DFT results

Q: What does PET-OMat-S (machine-learned potential) give for the (10$\bar{1}$1) surface of hexagonal close-packed metallic rhodium (10.3 Å slab)?
A: The specific surface energy is 2.12 J m-2.

Task: estimate the PET-OMat-S (machine-learned potential) result for the (010) surface of orthorhombic yttrium indium nitride Y$_4$InN$_5$ (Immm) (9.7 Å slab).
Answer: specific surface energy 0.89 J m-2

Q: What does vdW-DF-cx give for the (001) surface of rock salt lutetium bismuthide (Fm$\bar{3}$m) (12.3 Å slab)?
A: The specific surface energy is 0.72 J m-2.

Q: What does DFT-PBE give for the (010) surface of VPtNi (Imm2) (7.3 Å film)?
A: The specific surface energy is 2.72 J m-2.

Q: What does DFT-PBE give for the (110) surface of tetragonal Fe-Co-Ni compound FeCo$_2$Ni$_2$ (I4/mmm) (3.5 Å slab)?
A: The specific surface energy is 2.28 J m-2.

Q: What does rSCAN give for the (111) surface of fcc gold (9.3 Å slab) (remark: doubtful: it includes the strain energy of another functional's geometry)?
A: The specific surface energy is 0.74 J m-2.
Experiment gives Au (fcc, Fm-3m) a mean surface energy of 1.4 J/m².

Q: What does DFT-PBEsol give for the (0001) surface of Zr3C2 (R-3c) (10.7 Å film)?
A: The specific surface energy is 1.18 J m-2.

Q: What does DFT (LDA) give for the (11-20) surface of CaGaGeH (P3m1) (4.2 Å film) (remark: doubtful: it includes the strain energy of another functional's geometry)?
A: The specific surface energy is 1.01 J m-2.

Task: estimate the DFT-PBEsol result for the (11-20) surface of HgCdSTe (P3m1) (8.7 Å film).
Answer: specific surface energy 0.14 J m-2

Task: estimate the EAM (force field) result for the (010) surface of WMo2 (Cmmm) (13.3 Å film).
Answer: specific surface energy 2.46 J m-2

Q: What does DFT-PBE give for the (010) surface of orthorhombic ordered WSi$_{1.5}$Ge$_{0.5}$ (Amm2) (6.9 Å slab) (remark: doubtful: it includes the strain energy of another functional's geometry)?
A: The specific surface energy is 2.08 J m-2.

Task: estimate the DFT-PBE result for the (101) surface of tetragonal iron digermanide (I4/mcm) (5.6 Å slab) (remark: not the ground state; doubtful: it includes the strain energy of another functional's geometry).
Answer: specific surface energy 1.04 J m-2

Task: estimate the DFT (LDA) result for the (100) surface of tetragonal GeSiW (I4mm) (9.9 Å slab) (remark: doubtful: it includes the strain energy of another functional's geometry).
Answer: specific surface energy 2.70 J m-2

Task: estimate the DFT (LDA) result for the (010) surface of orthorhombic PZT 50/50 (Amm2) (16.0 Å slab) (remark: doubtful: it includes the strain energy of another functional's geometry).
Answer: specific surface energy 1.00 J m-2

Task: estimate the DFT-PBE result for the (100) surface of monoclinic CoGeNiSi (P2$_1$) (13.7 Å slab).
Answer: specific surface energy 0.85 J m-2

Task: estimate the DFT-PBEsol result for the (001) surface of cubic tin ditelluride (Pa$\bar{3}$) (7.5 Å slab).
Answer: specific surface energy 0.12 J m-2

Q: What does PET-OMat-S (machine-learned potential) give for the (11$\bar{2}$0) surface of trigonal ordered Mg$_{0.5}$Zn$_{0.5}$Te (P3m1) (8.8 Å slab)?
A: The specific surface energy is 0.22 J m-2.

Q: What does PET-OMAD-S (machine-learned potential) give for the (010) surface of monoclinic lanthanum yttrium oxide (P2$_1$/m) (5.7 Å slab)?
A: The specific surface energy is 1.22 J m-2.

Q: What does DFT-PBE give for the (001) surface of cubic scandium mononitride (11.2 Å slab) (remark: doubtful: it includes the strain energy of another functional's geometry)?
A: The specific surface energy is 1.14 J m-2.

Q: What does DFT-PBE give for the (11$\bar{2}$0) surface of rhombohedral Pb$_4$S$_2$SeTe (R3m) (6.6 Å slab)?
A: The specific surface energy is 0.38 J m-2.

Q: What does rSCAN give for the (100) surface of Hf4AgIn (C2/m) (11.6 Å film) (remark: doubtful: it includes the strain energy of another functional's geometry)?
A: The specific surface energy is 2.81 J m-2.

Task: estimate the PET-OMAD-S (machine-learned potential) result for the (100) surface of monoclinic As$_2$Ga$_3$Sb (C2) (18.5 Å slab).
Answer: specific surface energy 0.55 J m-2

Q: What does MACE-MPA-0 (machine-learned potential) give for the (101) surface of Zr2Ni (I4/mcm) (8.0 Å film)?
A: The specific surface energy is 1.72 J m-2.

Q: What does DFT-PBE give for the (010) surface of WMo (Cmmm) (8.9 Å film) (remark: doubtful: it includes the strain energy of another functional's geometry)?
A: The specific surface energy is 3.09 J m-2.

Q: What does BLYP give for the (10-10) surface of L11 PtCu (R-3m) (3.9 Å film) (remark: doubtful: it includes the strain energy of another functional's geometry)?
A: The specific surface energy is 1.35 J m-2.

Q: What does DFT-PBEsol give for the (11$\bar{2}$0) surface of rhombohedral indium gallium aluminum phosphide In$_2$GaAl$_2$P$_5$ (R3m) (4.0 Å slab)?
A: The specific surface energy is 0.65 J m-2.

Task: estimate the DFT (LDA) result for the (010) surface of B33 NiZr (Cmcm) (9.9 Å slab) (remark: doubtful: it includes the strain energy of another functional's geometry).
Answer: specific surface energy 1.88 J m-2

Task: estimate the PET-OMat-S (machine-learned potential) result for the (0001) surface of hcp indium (15.8 Å slab).
Answer: specific surface energy 0.25 J m-2
When In (phase not stated) is measured, the mean surface energy is 0.674 J/m² (high temperature, printed temperature unit doubtful).

Q: What does PET-OMat-S (machine-learned potential) give for the (001) surface of Pt2Mo-type VNi2 (Immm) (15.0 Å film)?
A: The specific surface energy is 2.52 J m-2.

Q: What does SevenNet-0 (machine-learned potential) give for the (11-20) surface of TiO2 (P6222) (9.5 Å film)?
A: The specific surface energy is 0.68 J m-2.
Measurements on TiO2 (rutile, P42/mnm) find a mean surface energy of 2.2 J/m² (surface enthalpy).

Q: What does PET-OMAD-S (machine-learned potential) give for the (100) surface of tetragonal tungsten digermanide (I4/mmm) (5.0 Å slab)?
A: The specific surface energy is 1.89 J m-2.

Task: estimate the PBE+D3(BJ) result for the (11-20) surface of Cd2SSe (P3m1) (4.3 Å film).
Answer: specific surface energy 0.44 J m-2